First-principles data

Crystal, Symmetry, Theory, Heat of formation [eV per atom]
W5Ta2, "C2/m, #12", DFT-r2SCAN, -0.09